Within r2SCAN with HSE06 band edges, a Bi$_{Ga}$ center in zinc indium gallium oxide (ZnInGaO$_4$) (R3m, #160) (remark: spin-orbit coupling matters here, and is left out; the host's gap may be too narrow) is found to have a transition level ε(2+/+) measured from the VBM of 1.01 eV, a transition level ε(2+/+) measured down from the CBM of 2.01 eV, a transition level ε(+/0) measured from the VBM of 1.52 eV and a transition level ε(+/0) measured down from the CBM of 1.51 eV.

Within RPBE-D3//r2SCAN+rVV10, C$_2$H$_6$(ads) on a-SiO$_2$, OH site density 4.1 /nm² (molecular adsorption, coverage 0.69 nm⁻²) (remark: the same calculation in r2SCAN+rVV10 missed its lab check; one small patch, and a learned potential made the glass; the surface is metastable, as it has a lower form) is found to have an adsorption energy (negative if bound) of -0.39 eV.